1. MoLaN3 (R3c, No. 161): G0W0 from r2SCAN, before the exciton calculated G0W0 band gap without excitonic effects 1.92 eV